HSE06 on r2SCAN geometries run on low-density a-InGaZnO4 (ρ = 5.53 g/cm³), O atom (bonded to 3 Ga; 2.83 Å from the defect) at an O vacancy (charge 0; the missing O was bonded to 1 In, 1 Ga and 1 Zn; nearest metals Zn at 2.2 Å, In at 2.2 Å, Ga at 2.6 Å, Zn at 3.2 Å and Zn at 3.3 Å) (remark: such values missed their lab check; a learned potential made the glass; it may ionize in a larger cell; the sign means little, as η is near 1) finished: quadrupole coupling C_Q of ¹⁷O = -3.74 MHz